## LaYIn2S6 (space group Pmn21)
HSE results
remark: doubtful: it includes the strain energy of another functional's geometry
energy relative to the composition-weighted average of YInS3 and LaInS3 in their Pnma forms: 2.488 meV/atom